DFT (LDA) gives the PdS2(100) surface (space group Pbca, #61) (8.3 Å thick) a surface energy of 0.91 J/m².

DFT (r2SCAN) predicts that a Nb substitutional on Ti (next to 4 C and 2 N) in CNTi2 (space group P4/mmm, #123) (substitution level 1/16) (remark: doubtful: it includes the strain energy of another functional's geometry) has a substitution energy of 1.30 eV.

DFT-PBEsol gives C2SiW (space group R3m, #160) (remark: without LO-TO splitting) a highest zone-center phonon of 788 cm⁻¹.

hybrid DFT (HSE06) predicts that a neutral Y antisite on the Sc site in Ga2N5Sc2Y (space group R-3m, #166) (supercell of 30 atoms) has a computed widest gap near the Fermi level of 2.098 eV and a computed gap between filled and empty levels of 2.098 eV.

rev-vdW-DF2 predicts that a neutral Te-site vacancy (next to 3 Sb) in AsGe2SbTe5 (space group P3m1, #156) (supercell of 36 atoms) has a mean outward shift of the defect site's first shell of neighbours of -0.165 Å and a largest shift of a host atom of 0.186 Å.

SevenNet-l3i5 (machine-learned potential) gives MgN8Si4Zn3 (space group R-3m, #166) a formation energy of -0.50 eV per atom.

DFT (r2SCAN) predicts that Se substituting for I in Ca2PI (space group R-3m) (14.3% Se) (remark: doubtful: the moment doesn't fit the electron count, so bands are partly filled on this k-mesh) has a net spin moment of the cell of 0.853 μB and a largest spin moment on one atom of 0.056 μB.

PBE+D3(BJ) gives Sb substituting for Se (site 2 of 4) in WMoSe4 (space group P-3m1) (1 in 24) a lattice constant a of 3.287 Å, a lattice constant c of 25.53 Å, a mean distance from the doped site to its 3 nearest neighbours of 2.744 Å and a change in volume per atom of 0.532 %.

r²SCAN+rVV10 gives Bi2Sb4Te9 (space group Cm) (remark: doubtful: it includes the strain energy of another functional's geometry) a formation energy of -0.18 eV per atom.

DFT-PBEsol predicts that the As2Co2Th(100) surface (space group P4/nmm, #129) (6.2 Å thick) has a computed band gap of 0.00 eV.

DFT-PBE predicts that a neutral Zr vacancy (site 3 of 4) in HfZr7N8 (space group C2/m) (32-atom cell) has a density of states within about 0.4 eV of the Fermi level of 0.281 states/eV per atom.

r²SCAN+rVV10 gives a N substitutional on O in CGa2O (space group R3m, #160) (substitution level 1/7) a substitution energy of 1.89 eV.

DFT-PBEsol gives BaNbO6SrTi (space group F-43m, #216) a density of states within about 0.4 eV of the Fermi level of 0.204 states/eV per atom and an energy of mixing from Sr2TiNbO6 and Ba2TiNbO6 in the I4/m structure of 5.994 meV/atom.

DFT-PBE gives the CoNi2Pd(010) surface (space group C2/m, #12) (6.5 Å thick) a density of states within about 0.2 eV of the Fermi level of 1.359 states/eV per atom, a spin polarisation near the Fermi level of -73.81 % and a largest spin moment on one atom of 2.044 μB.

DFT-PBEsol predicts that CaMg5O12W2 (space group P-1, #2) has an energy of mixing from Ca3WO6 and Mg3WO6 in the P21/c structure of 36.52 meV/atom.

HSE06@PBE gives C substituting for N (4-fold site) in Zr3N2O3 (space group Cmc21) (25% C) (remark: doubtful) a computed gap between filled and empty levels of 0.652 eV.